{"formula": "SrOs2RhIrB4", "sg": "P2", "case": "(101) surface", "xc": "r2SCAN", "surface energy [J/m²]": 1.9}
{"formula": "(210) Ge1 Ir1 Te1 surface", "sg": "P213, cubic", "xc": "r2SCAN+rVV10", "surface energy [J/m²]": 1.0}
{"formula": "(20-23) δ′-NbN surface", "xc": "r2SCAN", "surface energy [J/m²]": 2.7}
{"formula": "(110) F3 Li3 Mg1 Ni1 O2 surface", "sg": "I4mm, tetragonal", "xc": "r2SCAN", "surface energy [J/m²]": 0.7}
{"formula": "(213) Ga1 Li1 Pd2 surface", "sg": "I4/mmm, tetragonal", "xc": "r2SCAN", "surface energy [J/m²]": 1.2}
{"formula": "Tl2ZrSe3", "sg": "P21/m", "case": "(10-1) surface", "xc": "r2SCAN", "surface energy [J/m²]": 0.1}
{"formula": "ZrPd2Be3", "sg": "P6/mmm", "case": "(10-10) surface", "xc": "r2SCAN+rVV10", "surface energy [J/m²]": 2.2}
{"formula": "(001) Ni3 O16 Zn10 surface", "sg": "C2/m, monoclinic", "case": "no spin", "xc": "r2SCAN+U", "remark": "may be polar", "surface energy [J/m²]": 1.4}